DFT results

According to r2SCAN ΔSCF on r2SCAN+rVV10 geometries, a surface Zn atom (bonded to 4 O; 1.3 Å below the adsorbate-free surface's top heavy atom; one of 2 alike) beside intact adsorbed BF3 on hydroxylated wurtzite ZnO(0001), with 5.6 bridging OH per nm² (coverage 0.92 per nm²) (remark: its lab check passed, but had no case like this; the slab has an unscreened polarization field; the slab's own field lowers the top's lines by roughly 0.2 eV against the substrate's; a bond of the surface opens) has a Zn 2p3/2 CLS relative to the substrate component of 0.37 eV and an initial-state contribution to the Zn 2p3/2 core-level shift relative to the substrate peak of 0.11 eV.